Within HSE06, the vanadium self-interstitial in scheelite lutetium vanadate is found to have a (2+/0) thermodynamic transition level above the valence band edge of 2.57 eV and a (2+/0) thermodynamic transition level below the conduction band edge of 1.61 eV.